Computed values

| crystal | case | functional | workfunction [eV] | shortest distance between the first layer and substrate Au atoms [Å] | net atomic charge from Bader analysis, per first-layer atom [e] | abs(μ_spin) per atom (Hirshfeld, top layer) [Bohr magnetons] |
|---|---|---|---|---|---|---|
| Al grown pseudomorphically on Au(111) | 2 atomic layers thick | r²SCAN+rVV10 | 4.13 | 2.66 | 0.91 | 0.00 |